Simulation summary

compound, symmetry, functional, remark, logarithmic volume derivative of the magnetic moment, modulus of hydrostatic compression [GPa]
YNi₁₂ intermetallic, "I4/mmm, no. 139", r2SCAN, -, 1.23, 180
copper manganese chromium selenide (Cu₂MnCr₃Se₈), "R-3m, no. 166", r2SCAN, -, 0.72, 78.2
Ti₄VZn₅ intermetallic, "Pmmm, no. 47", r2SCAN, -, 1.38, 115
Y₃ScAg₂ intermetallic, "P4/mmm, no. 123", r2SCAN, -, -0.09, 60.1
FeIr2Zn, P4/mmm, r2SCAN, -, 0.25, 245
LaFe₅ intermetallic, "P6/mmm, no. 191", r2SCAN, -, 0.66, 101
calcium cobalt copper nitride (Ca₂CoCuN), "P4/mmm, no. 123", r2SCAN, -, 1.46, 72.2
β-CoSn₃, -, r2SCAN, -, 5.22, 48.6
silver fluoride (Ag₅F₈), "C2/m, no. 12", r2SCAN, -, 2.52, 27.7
GdZn12, I4/mmm, r2SCAN, -, 0.04, 93.5
brownmillerite Sr₂Fe₂O₅, "Pbcm, no. 57", r2SCAN+U, -, 0.08, 128
YCr2Si2C, P4/mmm, r2SCAN, -, 2.02, 152
La2YGa4, Immm, r2SCAN, -, 1.70, 56.8
magnesium nickel gold oxide (MgNiAu₂O₆), "C2/c, no. 15", r2SCAN+U, -, 0.99, 118
YMnFeB2, I-4m2, r2SCAN, -, 0.78, 122
Ba3MnRu2O9, P-3m1, r2SCAN+U, -, 0.42, 144
calcium iron cobalt arsenide (CaFeCoAs₂), "I-4m2, no. 119", r2SCAN, -, 1.16, 57.6
Tb3Co3Ga, Cmcm, r2SCAN, 4f moments left out, 1.75, 82.2
NbCrMnGa intermetallic, "F-43m, no. 216", r2SCAN, -, 1.01, 176
Sc6FeAg2, Amm2, r2SCAN, -, 1.12, 69.5
zinc fluoride (ZnF₃), "R-3c, no. 167", r2SCAN, -, -0.01, 29.7
RbMnHP3O10, C2, r2SCAN+U, -, 0.02, 31.7
AgCu(SO₄)₂, "C2/m, no. 12", r2SCAN, -, 0.13, 54.2
erbium cobalt germanide (Er₃Co₂Ge₄), "C2/m, no. 12", r2SCAN, 4f moments left out, 2.14, 103
MnFeAl₂ intermetallic, "Cmmm, no. 65", r2SCAN, -, 0.92, 119
V6MnFe5, Immm, r2SCAN, -, 1.97, 112
MnFeGa₁₂ intermetallic, "Pm, no. 6", r2SCAN, -, 2.09, 59.0
Mn₅Al intermetallic, "Cmmm, no. 65", r2SCAN, -, 0.98, 73.0
VZn₂Al intermetallic, "P4/mmm, no. 123", r2SCAN, -, 8.79, 103
lanthanum cobalt silicide (La₂Co₃Si), "R-3m, no. 166", r2SCAN, -, 9.57, 82.0
TiMn₅Co₆ intermetallic, "Immm, no. 71", r2SCAN, -, 0.44, 194
TaMn₄Ga intermetallic, "F-43m, no. 216", r2SCAN, -, 2.27, 130